First-principles data

| compound | symmetry | case | theory | remark | result |
|---|---|---|---|---|---|
| Nb4W4Al23Zn | I4/mmm | - | DFT-PBEsol | - | density of states within about 0.4 eV of the Fermi energy 0.351 states/eV per atom |
| V2W2MoC3N2 | Cm | S substituting for C (next to 2 Mo, 1 V and 3 W), 11.1% S | r²SCAN+rVV10 | - | density of states within about 0.4 eV of the Fermi energy 0.186 states/eV per atom |
| TiCo6Si2Ge4 | P-6m2 | - | DFT (LDA) | - | density of states within about 0.4 eV of the Fermi energy 0.742 states/eV per atom |
| hafnium sulfide Hf2S | P6_3/mmc | substitutional chlorine impurity at the sulfur site, 1-in-8 replacement | optB88-vdW | doubtful | density of states within about 0.4 eV of the Fermi energy 0.505 states/eV per atom |
| Mo4Se3Te5 | Pm | P substituting for Te (site 2 of 5), 20% P | rev-vdW-DF2 | - | density of states within about 0.4 eV of the Fermi energy 0.370 states/eV per atom |
| CuAlTe2 | R-3m | - | DFT-PBEsol | - | density of states within about 0.4 eV of the Fermi energy 0.394 states/eV per atom |
| MoSi2C3 | P3m1 | - | DFT-PBE | - | density of states within about 0.4 eV of the Fermi energy 0.277 states/eV per atom |
| bcc Li | - | neutral lithium vacancy, supercell of 54 atoms | DFT-r2SCAN | - | density of states within about 0.4 eV of the Fermi energy 0.444 states/eV per atom |
| LaRu2Si2 | I4/mmm | Sb substituting for Si, 10% Sb | DFT-PBEsol | - | density of states within about 0.4 eV of the Fermi energy 0.483 states/eV per atom |
| ordered Ta0.5Nb0.5N | P-6m2 | - | PW91 | - | density of states within about 0.4 eV of the Fermi energy 0.191 states/eV per atom |
| Pt2Pd2GeSi3 | Pm | substitutional gallium impurity at the germanium site, 1-in-4 replacement | DFT-PBEsol | - | density of states within about 0.4 eV of the Fermi energy 0.257 states/eV per atom |
| intermetallic MoAl5 | C2/c | substitutional lead impurity at the aluminum site (next to 10 Al and 2 Mo), 1-in-30 replacement | DFT-r2SCAN | - | density of states within about 0.4 eV of the Fermi energy 0.272 states/eV per atom |
| ZrGeSi | F222 | (110) surface, 4.4 Å film | DFT-r2SCAN | - | density of states within about 0.4 eV of the Fermi energy 0.557 states/eV per atom |
| TiMoS2Te2 | P-6m2 | substitutional nitrogen impurity at the sulfur site, 1-in-8 replacement | rev-vdW-DF2 | doubtful | density of states within about 0.4 eV of the Fermi energy 0.557 states/eV per atom |
| niobium tungsten molybdenum sulfide NbWMo2S8 | P1 | neutral sulfur-site vacancy (site 1 of 8), supercell of 24 atoms | r²SCAN+D3(BJ) | - | density of states within about 0.4 eV of the Fermi energy 0.271 states/eV per atom |
| intermetallic MoPt | Pmma | substitutional gold impurity at the platinum site, 25% Au doping | DFT-PBEsol | doubtful: the average over energy may be far from the value at the Fermi level itself, and can even change the other way | density of states within about 0.4 eV of the Fermi energy 0.706 states/eV per atom |
| titanium nickel silicide TiNiSi | P4/nmm | substitutional vanadium impurity at the titanium site, 25% V doping | DFT-PBEsol | - | density of states within about 0.4 eV of the Fermi energy 0.720 states/eV per atom |
| chromium iron telluride CrFeTe2 | P3m1 | - | DFT-PBE | - | density of states within about 0.4 eV of the Fermi energy 0.792 states/eV per atom; spin polarization P close to the Fermi level 10.35 %; maximum atom-resolved spin moment 3.369 Bohr magnetons |
| nickeline (NiAs) | P63/mmc | - | DFT-PBEsol | - | density of states within about 0.4 eV of the Fermi energy 0.575 states/eV per atom |
| scandium titanium nitride ScTi3N4 | Pm-3m | - | vdW-DF-cx | - | density of states within about 0.4 eV of the Fermi energy 0.379 states/eV per atom |
| C54 TiSi2 | Fddd | substitutional molybdenum impurity at the titanium site, 1-in-12 replacement | DFT-PBE | - | density of states within about 0.4 eV of the Fermi energy 0.322 states/eV per atom |
| ZrAl3 | C2/m | Zn substituting for Al (site 3 of 3), 1 in 24 | DFT-r2SCAN | - | density of states within about 0.4 eV of the Fermi energy 0.244 states/eV per atom |
| Ta3AlC2 | P63/mmc | Cd substituting for Al, 16.7% Cd | DFT-r2SCAN | doubtful | density of states within about 0.4 eV of the Fermi energy 0.217 states/eV per atom |
| ordered Ge0.125Si0.875 | R3 | neutral germanium-site vacancy, supercell of 32 atoms | DFT (LDA) | - | density of states within about 0.4 eV of the Fermi energy 0.183 states/eV per atom |